Computed values

At the r2SCAN+rVV10 level, rhombohedral lanthanum aluminum oxide (partner: Ni(111)) shows a r2SCAN+rVV10 work of adhesion Wad with Ni(111) of 1.41 J/m^2.